When As₃Ga₃In₂Sb₂ (#160) (in the In₂Ga₃P₃Sb₂ lattice) is calculated with DFT-r2SCAN, the mean distance to the nearest neighbour is 2.510 Å and the mean distance from the As site to its 4 nearest neighbours is 2.513 Å.